Within r2SCAN+rVV10, K$_8$Pb$_3$HgCl$_{16}$ (No. 12) is found to have a ΔH$_f$ of -1.87 eV/atom.
LiRhSn$_4$ (No. 140) was studied in r²SCAN, where its ΔH$_f$ equals -0.32 eV/atom.
Aurivillius-phase La$_2$Bi$_2$Ti$_3$O$_{12}$ was studied in r²SCAN, where its ΔH$_f$ equals -2.99 eV/atom.
Within HSE, HfGe2O6 (P42/mnm) is found to have a ΔH$_f$ of -2.25 eV/atom.
Within r²SCAN, Ir4AgB3 (Pmmm) is found to have a ΔH$_f$ of -0.20 eV/atom.
Within r²SCAN, Ti3Te4 (C2/m) is found to have a ΔH$_f$ of -0.86 eV/atom.
LiTi$_3$Rh$_4$ (No. 166) was studied in r²SCAN, where its ΔH$_f$ equals -0.78 eV/atom.
CaMgAg (No. 62) was studied in r2SCAN+rVV10, where its ΔH$_f$ equals -0.25 eV/atom.